Calculated properties

1. α-cristobalite SiO₂(101) terminated by 4.9 non-geminal single silanol groups per nm², reaction O-H* + B(OEt)3 → O-B(OEt)2* + EtOH (first ligand exchange), cell cross-section 1.63 nm² parallel to the surface: r²SCAN+rVV10 q_B(reacting B, TS) 2.44 e
2. bare Mo(110), reaction BH3 → BH2* + H* (dissociative adsorption), 1.12 nm² cell: r²SCAN+rVV10 q_B(reacting B, TS) 0.61 e, q_B(reacting H, TS) -0.39 e